Computed values

## hexagonal ZnMoN2 (P6_3mc)
DFT (r2SCAN) results
unit-cell edge length a: 2.915 Å
lattice parameter c: 11.41 Å

## chalcostibite CuSbS2 (Pnma)
DFT (r2SCAN) results
hole effective mass mh* harmonically averaged over directions: 6.070 m_0

## stannite-type CuZn2InS4(100) slab, film thickness 13.6 Å
HISS results
remark: doubtful: it includes the strain energy of another functional's geometry
surface energy γ: 1.10 J/m^2

## Sc4AgAuHgAl (C2/m)
DFT (PBEsol) results
formation energy from the elements: -0.53 eV atom⁻¹